formula	space group	case	method	remark	result
SnCu$_2$Tl$_2$Se$_4$	C2/m	-	mBEEF	doubtful: it includes the strain energy of another functional's geometry	ΔE$_f$ -0.3 eV per atom
Ge$_2$H$_4$O$_2$SSe	Pc	at 2 gigapascals	optB88-vdW	-	electron effective mass m* 0.66 m₀